First-principles data

Ga2Sb2TeS3Se2 (P1, no. 1)
functional: MACE-MPA-0 (machine-learned potential)
wavenumber of the lowest-lying optical phonon at the Brillouin zone centre (negative if imaginary): 34.45 cm⁻¹

In5AlAs2Sb4 (P3m1, no. 156)
functional: r²SCAN
wavenumber of the lowest-lying optical phonon at the Brillouin zone centre (negative if imaginary): 24.79 cm⁻¹